WAlN2 (P3m1)
functional: MS-PBEl
density of states within about 0.2 eV of the Fermi energy: 0.241 states/eV per atom

Ti4SiBi2, (101) film, about 9 Å thick (on the ordered crystal's own axes)
functional: HSEsol
computed energy gap: 0.00 eV

Cs2Ca2H2ClF3 (Fmmm)
functional: DFT (PBEsol)
incompressibility: 36 GPa

(100)-oriented Ti2NbAl5 surface (I4/mmm), film thickness 9.8 Å
functional: BEEF-vdW
remark: doubtful: it includes the strain energy of another functional's geometry
surface energy per unit area: 1.79 J/m2

TiSnNbS6 (Cm)
functional: HSE06+D3(BJ)
density of states within about 0.4 eV of the Fermi energy: 0.250 states/eV per atom

Sr2ZnSb2 (Cmc21)
functional: DFT (r2SCAN)
volume per atom: 32.4 Å³ per atom

(10-10)-oriented TiPt2Ga surface (P63/mmc), film thickness 10.9 Å
functional: DFT (r2SCAN)
surface energy per unit area: 2.27 J/m2

Ta3B4 (Immm)
functional: DFT (r2SCAN)
density of states within about 0.4 eV of the Fermi energy: 0.256 states/eV per atom

NbRh2Al3 (P4/mmm), (110) surface, 4.2 Å film
functional: r2SCAN+SOC
remark: doubtful: the k-mesh, or the interpolation on it, may be too coarse
work function φ: 4.46 eV

Cr2NiB2 (Immm)
functional: DFT (PBEsol)
remark: without LO-TO splitting
top zone-centre optical mode: 842 cm-1

(11-20)-oriented ordered Cd0.2Zn0.8Se0.4Te0.6 surface (R3m), film thickness 6.3 Å
functional: hybrid DFT (HSE06)
computed energy gap: 2.58 eV

(010)-oriented ordered Cd0.8Zn0.2S0.8Se0.2 surface (Imm2), film thickness 8.1 Å
functional: DFT (r2SCAN)
ionization potential: 6.06 eV

BaCa3Ir (R-3m), Sr replacing Ba, on 1 of 7 sublattice sites
functional: DFT (r2SCAN)
substitution energy E_sub: -0.01 eV

Sn3Pt2S8Se2 (P3m1), As replacing S (site 5 of 8), on 1 of 24 sublattice sites
functional: TM
remark: doubtful: it includes the strain energy of another functional's geometry
substitution energy E_sub: 0.82 eV

Pb3SSe2 (P21/m), neutral Se vacancy (site 2 of 2), 24-atom cell, from the pure elements
functional: hybrid DFT (HSE06)
remark: doubtful: it includes the strain energy of another functional's geometry
formation enthalpy: 2.48 eV

LaIrCu (C2/m), neutral H interstitial, 36-atom cell, from the pure elements
functional: r2SCAN+D3(BJ)
formation enthalpy: 0.09 eV

(100)-oriented Zr3Ni surface (Cmcm), film thickness 8.0 Å
functional: DFT (r2SCAN)
avg. NN distance rNN: 2.584 angstrom
distance between the top and bottom atomic planes of the slab: 6.396 angstrom
min. internuclear distance: 2.465 angstrom

Ba2TiO4 (P21/c), Se substituting for Ti, 1 in 4
functional: M06-2X
computed widest band gap in the vicinity of the Fermi level: 6.926 eV
computed HOMO-LUMO gap: 6.926 eV

(11-20)-oriented Mg2Pb2SnS5 surface (R3m), film thickness 3.9 Å
functional: hybrid DFT (HSE06)
EA: 2.50 eV

Ni5SnSe2 (Fmmm)
functional: rev-vdW-DF2
volume per atom: 15.4 Å³ per atom

GeBiTe3 (P-31m), two-dimensional (2D) nanosheet, N = 4 layers
functional: r2SCAN+D3(BJ)
EA: 4.33 eV

Fe6PtPdNi2 (P4mm)
functional: PBEsol+DMFT
largest long-lived d-shell local moment in the paramagnetic state: 2.656 μB
largest unscreened (instantaneous) d-shell local moment: 2.840 μB

SrAg3Al2 (P6/mmm), Pd replacing Ag, on 1 of 18 sublattice sites
functional: DFT (r2SCAN)
substitution energy E_sub: -1.19 eV

HfPt2NiSi4 (Pm), Al replacing Si (next to 2 Ni), on 1 of 16 sublattice sites
functional: DFT (PBEsol)
density of states within about 0.4 eV of the Fermi energy: 0.364 states/eV per atom